formula & space group & case & method & remark & result \\
\hline
a-In–Ga–Zn–O with cation ratio In:Ga:Zn = 1:3:2 & - & O atom (bonded to 1 In and 3 Zn; 2.99 Å from the defect) at an O vacancy holding one H (charge -1; as H on metal; the missing O was bonded to 2 In and 1 Ga; nearest metals Ga at 1.8 Å, In at 1.8 Å, In at 2.0 Å, Ga at 3.2 Å and Ga at 3.2 Å) & r2SCAN meta-GGA & not checked against measurements; a learned potential made the glass; it may ionize in a larger cell; metals trap two of the electrons, and in HSE06 such forms are almost never as stable as charge +1; without the cell's charged background, about 0.2 eV higher per unit of positive charge; with the core hole its sign may differ & initial-state O 1s binding-energy shift (relative to its element's mean in the defect-free film) -0.29 eV; initial-state O 1s binding-energy shift (relative to the same atom without the defect) -0.06 eV \\
aqueous equilibrium [CoCl3(H2O)3]⁻ ⇌ [CoCl3(OH)]²⁻ + 2 H2O + H⁺ & - & - & r2SCAN-D4/SMD//B3LYP-D4 with no outer waters and a literature proton hydration energy & the same calculation in ωB97M-V/SMD missed its lab check; the method's mean absolute error on like measurements is 4.0 log units & pKa at 25 °C 6.8 \\
clean (101) facet of anatase-phase TiO$_{2}$ & - & ordered monolayer of the thiol C11H24OS (R-SH → RS* + H*, R = 11-hydroxyundecyl, H* on a surface anion), surface density 5.17 molecules per nm², 2 in each cell & rev-vdW-DF2 & this kind of calculation missed its lab check; such changes were mostly too negative; protons moved, so the layer isn't quite the equation's product & change in work function on coating (the step in the vacuum level, with no band bending) -0.45 eV \\
palladium cluster (n = 3) on a bare GaN(10-10) substrate & - & most stable structure located, not reacted with the substrate & r2SCAN+rVV10 & this method missed its lab check & binding energy per atom against isolated adatoms (positive if bound) 0.34 eV; energy to detach one atom as an isolated adatom 0.64 eV; binding energy per atom against free atoms (positive if bound) 3.29 eV \\
third transition state in the aqueous cleavage of the Sn-O bond of Sn(OH)3-OSn(OH)3 (a cluster model of SnO2) by H2O2 (keeping its O-O bond) & - & 3 further explicit waters, etchant at 1 mol/L, a path on which the metal first binds the new group; at this point: Sn-O breaks & ωB97M-V/SMD//B3LYP-D4 & - & Sn-O Wiberg bond order (bond to the leaving group) 0.05; intrinsic atomic orbital charge on the central Sn 1.95 e; intrinsic atomic orbital charge on the leaving O -0.87 e \\
Al$_{3}$Sc & Pm-3m, No. 221 & free-standing (111) nanofilm (thickness 0.71 nm), 3 layers of atoms, upper face decorated with ordered oxygen adatoms at an areal density of 3.5 nm⁻² & r2SCAN meta-GGA & not checked against measurements & adsorption energy per O atom (against ½ O2, negative if bound, without zero-point energy) -4.85 eV \\
decomposition of surface-bound Ti(CH$_{3}$)$_{2}$Cl$_{2}$ to surface-bound Ti(CH$_{3}$)Cl$_{2}$ and CH$_{3}$ on aluminum-terminated Al$_{3}$Ti(110) & - & - & RPBE//rev-vdW-DF2 & the saddle has no imaginary mode on a rigid slab & activation barrier from the adsorbed reactant 0.46 eV \\
pristine (100) surface of TiN & - & reaction Ru(EtCp)2 → C14H17Ru* + H* (by C-H scission, on the surface's metal atoms; Ru(EtCp)2 = bis(ethylcyclopentadienyl)ruthenium) at a full inhibitor layer of trimethoxy(propyl)silane (bound by Si(nPr)(OMe)3 → SiC5H13O2* + CH3O*; 1.7 per nm²), less one molecule per cell,, 1.78 nm² supercell & optB88-vdW//r2SCAN+rVV10 & not checked against measurements; its electronic state is in doubt; other bonds change too & reaction energy (from the separated reactants to the adsorbed products) 0.05 eV \\
gas-phase dissociative electron attachment e⁻ + InMe(nPr) → In(nPr)⁻ + CH3 & - & - & ωB97M-V//ωB97X-D3(BJ) & not checked against measurements & thermochemical threshold energy at 0 K 1.02 eV \\
Mo & Im-3m, No. 229 & C at a vacancy trap site, C neighboring 5 Mo, incl. vacancy formation, μ_C from CH$_{4}$ with H$_{2}$ as product & PBEsol on rescaled r2SCAN geometries & not checked against measurements & solution energy (without zero-point energy) 3.96 eV; solution energy (with zero-point energy from r2SCAN) 3.41 eV \\
polar orthorhombic (Pca21) Hf$_{0.5}$Zr$_{0.5}$O$_{2}$ with Ca on 3.12% of the cation sites and compensating vacancies on 1.56% of the O sites & - & one Zr$_{16}$Hf$_{15}$CaO$_{63}$ quasi-random supercell as a single-domain (111) film, equibiaxial strain of +2%, Voigt axes set with 1 on the long axis and 3 on the polarization vector counted from the fluorite structure & DFT (PBEsol) & not checked against measurements & piezoelectric constant e33 -1.14 C/m²; piezoelectric constant e31 -1.79 C/m²; piezoelectric constant e32 -1.65 C/m²; piezoelectric constant e15 -0.31 C/m²; piezoelectric constant e24 0.75 C/m² \\
gaseous Co(NH2)⁺ & - & quartet, cation of: amidocobalt & ωB97X-D3(BJ) & - & zero-point energy 0.660 eV \\
one Co atom on free-standing monolayer 1H-WS2 with one S vacancy in the upper face & - & - & r2SCAN+rVV10 & not checked against measurements & barrier to pass through the sheet from where it lands (from above) 4.16 eV; barrier to pass through the sheet from where it lands (from below) 2.80 eV \\
polar orthorhombic (Pca21) ZrO$_{2}$ with Sr on 3.12% of the cation sites and compensating vacancies on 1.56% of the O sites & - & (111) growth plane, -1% biaxial strain, disorder represented by a single quasi-random Zr$_{31}$SrO$_{63}$ supercell & DFT-LDA & not checked against measurements & mean static permittivity (at fixed strain) 24.2; static permittivity normal to the film (at fixed strain) 25.1; mean optical permittivity 5.43; static permittivity along the long axis a (at fixed strain) 20.8; static permittivity along b (at fixed strain) 25.3; static permittivity along the polar axis c (at fixed strain) 26.6 \\
tungsten-doped SnO$_{2}$ (P42/mnm) with [W_Sn] = 5.7×10²⁰ cm⁻³ (2.08% of that sublattice) & - & regularly spaced neutral dopants, constrained to the pristine r2SCAN cell & r2SCAN meta-GGA & not checked against measurements & change from spin-orbit coupling in the Fermi level's depth in the band (undoped host with as many electrons in rigid bands) -0.001 eV \\
diamond cubic Si & Fd-3m, No. 227 & Ni$_{\mathrm{Si}}$, charge -1, spin 1/2, about Cs symmetry, nucleus: Si with 4 Si at 2.35 to 2.40 Å, 3.64 Å from the atom with the most spin, mean of 4 alike & r2SCAN on HSE06 geometries & not the lowest state that a search found; the ground state is unsure & net spin on the atom (in its Voronoi cell) 0.020 electrons \\
adsorbate-free Rh (111) facet & - & O atom (bonded to C, and to 2 Rh of the surface) of intact adsorbed acetone, surface concentration Γ = 1.01 nm⁻² & RPBE ΔSCF on r2SCAN+rVV10 geometries & not checked against measurements & core-level O 1s binding-energy shift (relative to O bonded to C in gaseous acetone, after adding the adsorbate-free surface's work function) -2.29 eV \\
zinc-blende BP & F-43m & Zr on B's site, charge +1, Zr relaxed off the site, no free-carrier scattering, 1e20 defects/cm³ & r2SCAN + T-matrix and Boltzmann transport & this method missed its lab check on dopants that give free carriers & mean phonon-defect scattering rate (1.5 THz) 0.44 ns⁻¹; mean phonon-defect scattering rate (2 THz) 1.7 ns⁻¹; mean phonon-defect scattering rate (3 THz) 19 ns⁻¹; mean phonon-defect scattering rate (4 THz) 500 ns⁻¹; mean phonon-defect scattering rate (6 THz) 120 ns⁻¹; mean phonon-defect scattering rate (8 THz) 170 ns⁻¹ \\
Cu2O(100) with 5.6 bridging OH per nm² (a model of copper's native oxide) & - & reaction O-H* + HfI4 → O-HfI3* + HI, 1.43 nm² cell & rev-vdW-DF2//r2SCAN+rVV10 & r2SCAN+rVV10 missed its lab check on barriers & transition-state energy (relative to the separated reactants) -0.50 eV \\
oxygen-deficient antipolar Pbca Hf$_{0.5}$Zr$_{0.5}$O$_{2}$ with cation fractions of 6.25% La and 3.12% Ge compensated by vacancies at 1.56% of the oxygen positions & - & relaxed lattice parameters and positions (zero stress), one Zr$_{15}$Hf$_{14}$La$_{2}$GeO$_{63}$ SQS, no configurational averaging & r2SCAN+rVV10 & - & volume per cation site 33.73 Å³ \\
isolated Li adatom on free-standing 1H-phase monolayer MoS$_{2}$ with one S vacancy in the top surface, strained biaxially by +2% (tensile) & - & - & HSE06+rVV10 on r2SCAN+rVV10 geometries & not checked against measurements; assumes that the spin changes freely & barrier to pass through the sheet from where it lands (from above) 3.88 eV; barrier to pass through the sheet from where it lands (from below) 3.91 eV \\
rhombohedral YOF & - & S$_{\mathrm{O}}$ & r2SCAN meta-GGA & - & unpaired electrons (charge -3) 1; unpaired electrons (charge -4) 0.0; local moment on the S atom (charge -1, in its PAW sphere) 0.00 μB; local moment on the S atom (charge -3, in its PAW sphere) 0.00 μB \\
alpha-quartz SiO$_{2}$ & P3$_{2}$21, No. 154 & V$_{\mathrm{Si}}$, total magnetic moment 1 μB for q = -3 and 0 μB for q = -4, metastable configuration at q = -4 & r2SCAN meta-GGA & an unsure charge correction; such energies were too low in their lab check & vertical emission energy if radiative (electron capture at charge -3) 0.27 eV; vertical photoionization energy (electron release from charge -4) 2.76 eV; vertical emission energy if radiative (hole capture at charge -4) 3.85 eV; vertical photoionization energy (hole release from charge -3) 6.33 eV \\
low-density amorphous InGaZnO$_{4}$ (4.75 g/cm³) & - & O atom (bonded to 2 Ga and 1 Zn; 2.99 Å from the defect) at an O vacancy (charge 0; the missing O was bonded to 3 In and 1 Ga; nearest metals In at 1.6 Å, In at 2.2 Å, In at 2.5 Å, Ga at 2.6 Å and Zn at 3.4 Å) & r2SCAN meta-GGA & such values missed their lab check; a learned potential made the glass; the sign means little, as η is near 1 & quadrupole coupling C_Q of ¹⁷O 4.82 MHz; field-gradient asymmetry η 0.90 \\